{"compound": "an O vacancy near the interface of amorphous ZrO2 on amorphous SiO2", "system": "0.3 Å into the amorphous SiO2 from interface 2, at a site bonded to 1 Si + 2 Zr, Fermi level at the VBM of amorphous ZrO2, against O2 molecules", "method": "HISS", "remark": "one site in one model; includes a wider rearrangement of the stack; not checked against measurements", "formation energy (q = +2) [eV]": -3.50}
{"compound": "Er-doped polar orthorhombic HfO₂ (Pca2₁) with Er on 6.25% of cation sites and charge-compensating vacancies on 1.56% of O sites", "system": "clamped to the polar phase's (111) plane at +2% biaxial strain, in its own lowest orientation, one quasi-random Hf30Er2O63 cell", "method": "PBEsol", "remark": "not checked against measurements", "shortest pseudocubic lattice parameter [Å]": 5.075, "intermediate-length cell edge in the pseudocubic setting [Å]": 5.103, "long-axis lattice parameter of the pseudocubic cell [Å]": 5.281}